Calculated properties

BEEF-vdW predicts that Y8Ge5Sn in I-4 has a density of states within about 0.4 eV of the Fermi energy of 0.450 states/eV per atom.
r2SCAN+SOC gives Ti substituting for Hf (site 3 of 4) in Hf7C2N5 in I4/mmm (7.14% Ti) (remark: doubtful) a density of states within about 0.4 eV of the Fermi energy of 0.244 states/eV per atom.
HSE06 predicts that HfRhPdSn in F-43m has a calculated band-gap energy of 0.00 eV.
PBEsol gives a CaScPt2Al(100) slab in I-4m2 (12.5 Å film) a density of states within about 0.2 eV of the Fermi energy of 0.559 states/eV per atom.
HSE06 predicts that the point defect Cu(i)⁰ in Ag5Hg4P8Cl5 in C2/m (44-atom cell) has a calculated widest band gap in the vicinity of the Fermi level of 1.494 eV and a calculated highest occupied to lowest unoccupied eigenvalue gap of 0.000 eV.
HSE06 gives Sr8Cd2In2Sn3Si in Fmm2 a calculated band-gap energy of 0.00 eV.
r2SCAN predicts that the point defect Ir(Ni)⁰ (site 1 of 3) in IrNi5 in C2/m (36-atom cell) has a mean outward relaxation of the nearest neighbours around the defect of 0.027 Å and a largest displacement of a host atom of 0.049 Å.
r2SCAN predicts that Zn substituting for Sn in Ti3Sn in Pm-3m (12.5% Zn) has a unit cell dimension a of 4.135 Å, a mean dopant–neighbour distance over the 12 closest atoms of 2.873 Å and a ΔV_atom/V_atom of -1.381 %.
r2SCAN predicts that Y7LuAsP3Te4 in Cm (close pair) has a density of states within about 0.4 eV of the Fermi energy of 0.344 states/eV per atom.
r2SCAN+D3(BJ)+SOC gives the point defect C(i)⁰ in Mg6Ir in Cmcm (42-atom cell, Ir-rich) (remark: doubtful: it includes the strain energy of another functional's geometry) a formation energy of 1.10 eV.
PBEsol predicts that K substituting for Cs in Cs2TcF6 in P-3m1 (25% K) has a density of states within about 0.4 eV of the Fermi energy of 0.931 states/eV per atom.
r2SCAN+D3(BJ)-ATM gives Mo6C2AsP in Amm2 a calculated band-gap energy of 0.00 eV.
PBEsol gives Mn6SiGe in P4/mmm (remark: doubtful) a magnetic moment of 0.26 Bohr magnetons per atom.
BEEF-vdW predicts that a neutral Sn interstitial in Nb5SnGe2 in Fmmm (32-atom cell) has a density of states within about 0.4 eV of the Fermi energy of 0.536 states/eV per atom.
r2SCAN+D4 gives a neutral S interstitial in CuHgSI in Pna21 (32-atom cell) a calculated widest band gap in the vicinity of the Fermi level of 0.832 eV and a calculated highest occupied to lowest unoccupied eigenvalue gap of 0.832 eV.
r2SCAN gives MnFeCo3PtNi2 in P2/m a volume per atom of 11.9 Å3/atom.
HSE06 predicts that a Sc4ZrNi5(101) slab in P4/mmm (6.1 Å film) (remark: doubtful: it includes the strain energy of another functional's geometry) has a surface energy γ of 1.77 J m-2.
optB88-vdW gives a BaMgAl2Si(100) slab in Imm2 (9.0 Å film) a density of states within about 0.2 eV of the Fermi energy of 0.293 states/eV per atom.
r2SCAN+SOC predicts that Sr6Au9Ag3Al11Cd in P2 has a density of states within about 0.4 eV of the Fermi energy of 0.449 states/eV per atom.
HSE06 predicts that a (001) film of Pd2Ni (about 12 Å thick ({110} on the underlying cubic axes)) has a calculated band-gap energy of 0.00 eV.
r2SCAN gives the point defect V(Rh)⁰ (14-fold site) in TaRh2 in P6_3/mmc (36-atom cell) a density of states within about 0.4 eV of the Fermi energy of 0.637 states/eV per atom.
PBEsol predicts that a PuGe3(111) slab in Pm-3m (4.8 Å film) (remark: not the ground state; doubtful) has a density of states within about 0.2 eV of the Fermi energy of 1.959 states/eV per atom.
PET-MAD-S 1.6 (machine-learned potential) gives the point defect Ru(Ge)⁰ in NbRuGe in P-6m2 (36-atom cell, from the pure elements) a formation energy of 1.63 eV.
r2SCAN predicts that a Ni4S(001) slab in P-42_1c (10.0 Å film) has an electron work function of 4.44 eV.